We ran ωB97M-V/SMD//B3LYP-D4 on the intermediate in the aqueous cleavage of the Si-O bond of Si(OSiH3)(OH)2-OSiH3 (a cluster model of SiO2) by acid hydrolysis with H3O⁺ (no further explicit waters, etchant at 1 mol/L, associative path; at this point: adduct) and found that its WBI of the Si–O bond to the leaving group is 0.38, its IAO-derived charge of the silicon center is 1.92 e and its intrinsic atomic orbital (IAO) charge of the departing oxygen is -0.80 e.
We ran ωB97M-V/SMD//B3LYP-D4 on the fourth intermediate in the aqueous cleavage of the Si-O bond of SiF3-OAl(OH)3⁻ (a cluster model of a silicate of Al) by HF with H3O⁺ (3 further explicit waters, etchant at 1 mol/L, its parts already together, associative path; at this point: adduct) and found that its WBI of the Si–O bond to the leaving group is 0.45, its IAO-derived charge of the silicon center is 1.97 e and its intrinsic atomic orbital (IAO) charge of the departing oxygen is -0.85 e.